- SbRh3 in Pm-3m: r2SCAN mean density of states in a window of roughly ±0.4 eV centred on EF 0.648 states/eV per atom
- Sc3GeN in Cmcm, substitutional bismuth on the scandium site (BiSc) (14-fold site), 1 in 18: r2SCAN+SOC mean density of states in a window of roughly ±0.4 eV centred on EF 0.607 states/eV per atom
- Ti5Sn3 in P6_3/mcm, substitutional rhodium on the titanium site (RhTi) (8-fold site), 1 in 20: HSEsol mean density of states in a window of roughly ±0.4 eV centred on EF 0.522 states/eV per atom
- La2Pd3TiGe4 in P-4m2: r2SCAN mean density of states in a window of roughly ±0.4 eV centred on EF 0.459 states/eV per atom
- La2Rh3PtP4 in C222: optB88-vdW mean density of states in a window of roughly ±0.4 eV centred on EF 0.523 states/eV per atom
- TiMoSe3Te in P3m1, neutral Te-on-Se antisite (site 3 of 3), 24-atom cell: HSE06+D3(BJ) mean density of states in a window of roughly ±0.4 eV centred on EF 0.200 states/eV per atom
- Zn4Ga6Al5In in C2/m: r2SCAN mean density of states in a window of roughly ±0.4 eV centred on EF 0.341 states/eV per atom, alloy formation enthalpy from the Immm parent compounds Zn2Ga3Al3 and Zn2Ga3In3 25.40 meV per atom
- Ti2Nb8Ge3Si3 in P1, neutral hydrogen in an interstitial position (H_i), 32-atom cell: r2SCAN mean density of states in a window of roughly ±0.4 eV centred on EF 0.585 states/eV per atom